Simulation summary

Q: What does r2SCAN meta-GGA give for Al4Zn2Sr3 [P-6m2, no. 187]?
A: The colour CIELAB (L*) is 77, the colour CIELAB (a*) is 6, the colour CIELAB (b*) is 9 and the colour CIELAB (C*) is 10.

Task: estimate the r2SCAN meta-GGA result for PdPt2Ag6 [C2/m].
Answer: colour CIELAB (L*) 80, colour CIELAB (a*) -1, colour CIELAB (b*) 1 and colour CIELAB (C*) 1